Calculated properties

An O atom (neighbours Ga at 1.79 Å (which has 3 O), Zn at 1.94 Å (4 O), Zn at 1.96 Å (4 O); 3.23 Å from the defect) at an O vacancy (charge +1; the missing O was bonded to 1 Ga and 2 Zn; nearest metals Zn at 1.7 Å, Ga at 1.9 Å, Zn at 2.5 Å, Zn at 3.4 Å and Zn at 3.4 Å) in amorphous gallium zinc oxide with an atomic Ga:Zn ratio of 1:2 was studied in LAK on r2SCAN geometries (remark: a learned potential made the glass; this form is never the stable one in HSE06), where its s-like net spin within the atom's PAW radius equals 0.003 electrons and its p-orbital spin population in the atom's PAW sphere equals 0.060 electrons. The reaction NH3(g) + CH3* → NH2* + CH4(g) (exchange with a surface group; the molecule's H atom bonds to the surface group's C atom, and the rest of the molecule stays on the surface) at a surface Ga atom on otherwise H-covered GaN(0001), with one Si atom in the nearest like top site that isn't bonded to the site (H on three top atoms in four, a neighbouring Ga bears H, 1.05 nm² cell) was studied in RPBE//r2SCAN+rVV10 (remark: not checked against measurements), where its adsorption energy before reaction (negative if bound) equals -1.13 eV, its energy of reaction between isolated reactants and isolated products equals -0.55 eV, its energy of the adsorbed products relative to the separated reactants, before desorption equals 0.00 eV and its desorption energy of the volatile product equals -0.55 eV. Ge on Si's site next to N on O's site in α-quartz SiO2 in P3221 (charge 0, spin 1/2, about C1 symmetry, nucleus: Si with 3 O at 1.60 to 1.61 Å and 1 N at 1.71 Å, 1.71 Å from the atom with the most spin) was studied in DD-PBE0 on HSE06 geometries, where its atomic spin population (Voronoi partitioning) equals 0.008 electrons. gaseous Mn(iPr-amd) (name: (N,N'-diisopropylacetamidinato)manganese) was studied in ωB97M-V without VV10//ωB97X-D3(BJ) (remark: not checked against measurements), where its isotropic static electronic polarizability equals 24.9 Å^3. Within DFT (r2SCAN), a Zn atom (bonded to 3 O; to 4 O without the defect; 1.61 Å from the defect) at an O vacancy (charge 0; the missing O was bonded to 1 Ga and 2 Zn; nearest metals Ga at 1.5 Å, Zn at 1.6 Å, Zn at 2.0 Å, Zn at 3.5 Å and Zn at 3.6 Å) in amorphous In-Ga-Zn oxide (In:Ga:Zn = 1:1:2) (remark: such values missed their lab check; a learned potential made the glass) is found to have a ⁶⁷Zn quadrupole coupling C_Q (eQV_zz/h) of 18.0 MHz and a quadrupole asymmetry parameter η of 0.16. MoO2Cl2 adsorbed on bare CoSi2(111), ending in a Si-Co-Si trilayer (coverage 0.91 per nm², intact) was studied in r2SCAN+rVV10 (remark: partly dissociated, with a bond stretched by over 18%), where its maximum adsorption-induced Mo–O bond length change equals 0.369 Å. A silicon–vacancy defect pair (Si_Hf–Va_O) in orthorhombic HfO2 in Pca21, orthorhombic (ground-state structure at each charge state q) was studied in DD-r2SCAN (remark: not checked against measurements), where its trace of the relaxation volume tensor for q = +2, E_F at the VBM equals -2.8 Å^3, its relaxation volume at charge +2, Fermi level at the bottom of the conduction band equals 0.8 Å^3, its ∂E^f/∂ε_biax, (001) plane, tensile ε > 0, q = +2, E_F = VBM equals 64 meV/% and its first derivative of the defect formation energy with respect to tensile strain, [100] uniaxial stress, q = +2, Fermi level pinned at the top of the valence band equals -29 meV/%. An O atom (bonded to 3 In and 1 Zn; 3.89 Å from the defect) at interstitial H (charge -1; as a hydroxyl; nearest metals In at 2.5 Å, In at 2.6 Å, In at 2.6 Å, In at 2.7 Å and Zn at 3.4 Å) in amorphous In-Ga-Zn oxide (In:Ga:Zn = 5:1:3) was studied in DFT (r2SCAN) (remark: such values missed their lab check; a learned potential made the glass; it may ionize in a larger cell; metals trap two of the electrons, and in HSE06 such forms are almost never as stable as charge +1; includes a lasting rearrangement of the glass), where its electric quadrupole coupling constant C_Q of the O-17 nucleus equals -2.22 MHz and its quadrupole asymmetry parameter η equals 0.06. Within LAK on r2SCAN geometries, an In atom (neighbours O at 2.08, 2.11, 2.12 and 2.18 Å; H at 2.04 Å; nearest metal Zn at 2.97 Å; 2.04 Å from the defect) at interstitial H (charge 0; as H on metal; nearest metals Zn at 1.7 Å, In at 2.0 Å, Zn at 3.1 Å, In at 3.2 Å and Ga at 3.3 Å) in a-InGaZnO (In:Ga:Zn = 2:1:2) (remark: a learned potential made the glass; the structure isn't a minimum in HSE06; this form is never the stable one in HSE06) is found to have a s-like net spin within the atom's PAW radius of -0.004 electrons, a p-orbital spin population in the atom's PAW sphere of 0.005 electrons and a d spin density integrated over the atom's PAW sphere of 0.014 electrons. Within DD-RSH-CAM, iron at an interstitial site (Fe_i) in α-Al2O3 in R-3c, rhombohedral (remark: a lower state may be missing; this method missed its lab check on levels) is found to have a 300 K emission peak width (FWHM) for capture of a CBM electron by the +3 charge state of 0.86 eV. the gas-phase reaction ZrF4(py) → ZrF4 + pyridine (py: pyridine) was studied in ωB97M-V//PBE0-D3(BJ) (remark: not checked against measurements), where its bond-breaking enthalpy at 298 K equals 102.0 kJ/mol, its G(products) − G(reactants) at 298 K and 1 bar equals 59 kJ/mol, its G(products) − G(reactants) at 500 K and 1 bar equals 27 kJ/mol and its G(products) − G(reactants) at 700 K and 1 bar equals -4 kJ/mol. the reaction of NH2OH, via its O atom, with the In2O3 cluster model In(OH)2(H2O)-OIn(OH)2(H2O) that breaks the In–O bond in aqueous solution (plus 3 explicit H2O, etchant conc. 1 M, route beginning with attachment of the incoming group to the metal) was studied in r2SCAN-D4/SMD//B3LYP-D4 (remark: this method missed its lab check; the change with temperature is unreliable; the metal has fewer neighbors than in many solids, so may react far more easily than its film; the metal may hold too few waters; ωB97M-V's barriers on metals are below measured ones; forms with a further bridge, which can be much lower, were left out), where its base-10 logarithm of the per-bond Eyring rate in s⁻¹ at 80 °C and an etchant concentration of 1 mol L⁻¹ equals 5.9. Within ωB97M-V//ωB97X-D3(BJ), the gas-phase dissociative electron attachment e⁻ + AlH(nBu) → AlH + nBu⁻ (remark: not checked against measurements) is found to have a thermodynamic threshold energy at 0 K of 1.67 eV. substitutional hydrogen on an oxygen site, H_O, in amorphous indium gallium zinc oxide (In:Ga:Zn = 5:1:6) was studied in DD-PBE0 (remark: a learned potential made the glass; not checked against measurements; in r2SCAN it would probably ionise first at some sites), where its σ_sites of the minimum single-hop barrier for H moving from a metal to a hydroxyl, q = +1 equals 0.33 eV and its site-to-site standard deviation of the lowest H hopping barrier, metal-to-metal hops, q = +1 equals 0.43 eV. gaseous Nb(OH)4⁺ (singlet, cation of: tetrahydroxoniobium) was studied in ωB97X-D3(BJ), where its Hirshfeld charge of the niobium atom equals 1.23 e and its q_Hirshfeld per OH ligand equals -0.06 e. an M-phase (P21/c) ZrO2 (-111) film with 6 layers of metal ions and vacuum on both sides (bare slab, 2 La_Zr + 1 V_O per 44 Å² cell, La in the 2nd cation layer) was studied in r2SCAN+rVV10 (remark: not checked against measurements; the k-mesh can miss a band edge), where its ionisation energy at the face closer to the dopants equals 6.12 eV, its VBM depth below the far-side vacuum level equals 6.85 eV, its surface electron affinity on the side of the slab closer to the dopants equals 2.63 eV, its far-side electron affinity equals 3.36 eV and its theoretical VBM–CBM gap (counting any surface states) equals 3.49 eV. Within scalar-relativistic Hartree-Fock, an isolated Zn⁰–Hf⁰ atom pair (most stable electronic state found within the spin-unrestricted approach) (remark: unlike r2SCAN's) is found to have a 2M_S at R = 0.35 Å of 4 and a 2M_S at R = 2.2 Å of 4. Within ωB97M-V//ωB97X-D3(BJ), the silylation channel of the gas-phase BCl3 + Si2Cl6 reaction leading to BCl2SiCl3 + SiCl4 (remark: not checked against measurements) is found to have an activation enthalpy at 298 K relative to the separated reactants on the singlet surface of 234.9 kJ/mol. the gas-phase reaction Fe(triaz)2 → Fe(triaz) + triaz (triaz: 1,3-diisopropyltriazenido) was studied in ωB97M-V//PBE0-D3(BJ) (remark: not checked against measurements; a ground state's spin is unsure), where its bond-breaking enthalpy at 298 K equals 408.2 kJ/mol, its G(products) − G(reactants) at 298 K and 1 bar equals 352 kJ/mol, its G(products) − G(reactants) at 500 K and 1 bar equals 311 kJ/mol and its G(products) − G(reactants) at 700 K and 1 bar equals 270 kJ/mol. Within DFT (r2SCAN), an O atom (bonded to 3 Ga; 2.88 Å from the defect) at interstitial H (charge +1; as a hydroxyl; nearest metals Ga at 2.3 Å, Ga at 2.4 Å, Ga at 2.4 Å, Ga at 2.8 Å and Ga at 3.0 Å) in Ga2O3 (amorphous) (remark: not checked against measurements; a learned potential made the glass; without the cell's charged background, about 0.2 eV higher per unit of positive charge; with the core hole its sign may differ) is found to have an initial-state ΔBE(O 1s) vs. the O mean in the defect-free film of 0.01 eV and a change in the atom's initial-state O 1s binding energy on introducing the defect of 0.12 eV. Within hybrid DFT (HSE06), a vacancy–hydrogen defect pair (Va_Ga–H_i) in wurtzite GaN in P63mc, hexagonal (charge 0, spin 1, about Cs symmetry, nucleus: N with 3 Ga at 1.88 to 1.89 Å, 3.41 Å from the atom with the most spin) is found to have a smallest-magnitude principal value of the ¹⁴N hyperfine tensor of 5.44 MHz, a principal component of A(¹⁴N) with the second-largest magnitude of 5.96 MHz, a ¹⁴N HFC tensor principal value of greatest magnitude of 14.3 MHz and a core-polarization contribution to the ¹⁴N isotropic hyperfine coupling constant of -3.05 MHz. Within DFT (r2SCAN), interstitial Ti in 4H-SiC in P63mc (net spin 3 μB at charge +1 and 2 μB at charge 0) (remark: the spin is unsure) is found to have a mass-weighted atomic displacement between the relaxed +1 and 0 charge states of 0.69 amu^½ Å and a largest shift in atomic position between the relaxed +1 and 0 charge states of 0.06 Å. an M-phase (P21/c) Hf0.5Zr0.5O2 (100) film with 6 layers of metal ions and vacuum on both sides (1×2 slab model, Hf and Zr on alternating atomic planes, nothing adsorbed) was studied in r2SCAN+rVV10 (remark: not checked against measurements), where its surface energy γ (mean of both faces) equals 2.06 J/m2, its relative energy with the bulk monoclinic (P21/c) phase set to zero equals 589.1 meV per cation and its absolute difference in E_vac between the top and bottom surfaces equals 0.00 eV. hexagonal TlNa in P63/mmc, hexagonal (structure optimized with r2SCAN) was studied in r2SCAN+SOC (remark: its Fermi surface is small, so slight doping could change this greatly), where its ρ₀λ product along a (constant mean free path approximation) equals 179 ×10⁻¹⁶ Ω m², its c-axis ρ₀λ figure of merit in the constant-mean-free-path approximation equals 590 ×10⁻¹⁶ Ω m² and its resistivity-mean free path product ρλ in the constant-λ approximation (from the orientationally averaged conductivity) equals 233 ×10⁻¹⁶ Ω m². Within DFT (r2SCAN), the Σ5 (740)/(810)[001] asymmetric tilt grain boundary in fcc Rh is found to have a d_min(Rh-Rh) of 2.38 Å. the gas-phase complex formed between MoO2Cl2 and CH3OH prior to the addition step that gives MoO(CH3O)(OH)Cl2 (spin singlet) was studied in PW6B95-D3(BJ)//ωB97X-D3(BJ) (remark: not checked against measurements), where its enthalpy at 298 K with respect to the infinitely separated reactants equals -42.5 kJ/mol. cobalt at a Σ5 coincidence-site-lattice symmetric tilt boundary in fcc Cu, (310) plane and [001] tilt axis (substitutional at Cu site, 1.24 solute atoms/nm²) was studied in r2SCAN + Landauer transport (remark: this method missed its lab check on pure metals' clean boundaries; the functionals differ widely on the added resistance; what a magnetic solute adds depends strongly on the functional; may not be converged), where its solute contribution to the specific grain boundary resistance equals -0.002 fΩ m², its area-specific resistance equals 0.151 fΩ m², its mean electron reflectivity equals 14.7 % and its Landauer conductance per unit area equals 0.9756 ×10¹⁵ S/m². the gas-phase reaction Mn(EtCp)2 + NH3 → Mn(EtCp)(NH2) + EtCpH was studied in ωB97M(2)//PBE0-D3(BJ) (remark: not checked against measurements; the functionals disagree widely; far from the other functionals; a ground state's spin is unsure), where its reaction enthalpy ΔH_r at T = 298 K equals 194.1 kJ/mol. the gas-phase dissociation AlMe2(dmae)⁺ → AlMe2 + dmae⁺ (rearranged) (dmae: 2-dimethylaminoethoxo) was studied in ωB97M-V//ωB97X-D3(BJ) (remark: not checked against measurements), where its 0 K dissociation energy equals 2.77 eV. Within DD-PBE0 on HSE06 geometries, a vacancy–hydrogen defect pair (Va_Hf–H_i) in zircon-type HfSiO4 (charge 0, spin 1/2, about C1 symmetry, nucleus: O with 1 Si at 1.63 Å and 2 Hf at 2.11 to 2.29 Å, 2.82 Å from the atom with the most spin) (remark: this charge is never the stable one) is found to have an isotropic ¹⁷O HFCC of -4.37 MHz, a ¹⁷O anisotropic HFCC A_aniso (A∥ = A_iso + 2A_aniso) of -4.03 MHz, a ¹⁷O NQCC of 3.05 MHz and an atomic spin population (Voronoi partitioning) of 0.020 electrons. a normal In-O bond near the amorphous SiO2/amorphous InGaZnO4 interface (model 2) (0.2 Å into the amorphous SiO2 from interface 2, total charge 0, reaction: In-O + H2O → In-OH + H-O) was studied in r2SCAN + harmonic transition-state theory (remark: one path at one site in one model; the bonds that change differ from those named; only H's modes are counted, with one too many at the saddle; no tunnelling; not checked against measurements), where its reverse H/D kinetic isotope effect at 125 °C equals 1.2 and its reverse H/D kinetic isotope effect at 400 °C equals 1.1. Within HISS, nickel replacing silicon (Ni_Si) in zinc-blende SiGe (atomically ordered alloy, net magnetization 2 μB/cell (q = 0), 1 μB/cell (q = -1)) (remark: the same atoms are lower as another defect; the spin is unsure; such barriers missed their lab check, and real ones can be far lower) is found to have a nonradiative hole capture barrier in the Marcus approximation, charge state -1 before capture of 0.13 eV.